Calculated properties

Q: What does DD-r2SCANH+SOC give for the rubidium calcium thorium telluride Rb2CaThTe4 in No. 10?
A: The theoretical smallest direct gap is 2.408 eV.

Task: estimate the r2SCAN+D3(BJ) result for the silver calcium antimonide Ag4CaSb2 in No. 166.
Answer: heat of formation -0.33 eV atom⁻¹

Task: estimate the optB86b-vdW result for theta-Al2Cu in No. 140.
Answer: heat of formation -0.16 eV atom⁻¹
Measurements on it find a formation enthalpy of -9.75 kcal/mol (298 K).

Task: estimate the MS2 result for MgPtIn in F-43m.
Answer: theoretical band gap 0.00 eV